DFT results

## MnP-type ZrTe (Pnma), (100) surface, 14.8 Å film
PBE results
average nearest-neighbour interatomic distance: 2.906 angstrom
film thickness measured between the outermost atomic centers: 14.32 angstrom
closest atom–atom distance: 2.858 angstrom

## In2B2As3P (Fmm2, orthorhombic)
MACE-MPA-0 (machine-learned potential) results
remark: doubtful: it relaxed to a cell whose proportions differ from the given one's by over 8%
ΔEf: 0.10 eV per atom

## B20 nickel monosilicide(001) slab (P2_13, cubic), film thickness 9.0 Å
PW91 results
electronic DOS in a window of about ±0.2 eV centered on the Fermi energy: 0.343 states/eV per atom

## IrNiSi2 (Pmm2, orthorhombic)
RPBE results
calculated VBM–CBM gap: 0.00 eV

## Hf3GeO8 (P-43m, cubic), Y_{Hf} defect, 1 out of 6
PBE results
cell length a: 5.119 angstrom
mean distance between the dopant and its 8 nearest neighbours: 2.353 angstrom
lattice volume change on a per-atom basis: 3.502 %

## HfZrO4 (Cmmm), (010) surface, 13.8 Å film
revPBE results
conduction band minimum below the vacuum level: 3.69 eV

## orthorhombic zinc germanium nitride
HSE06@PBE results
calculated min. direct gap: 3.169 eV
experiment: band gap = 3.3 eV (approximate value)

## 2H-tungsten ditelluride (P6_3/mmc, hexagonal), two-dimensional (2D) nanosheet, number of layers: 2
HSE06@PBE results
conduction band minimum below the vacuum level: 3.30 eV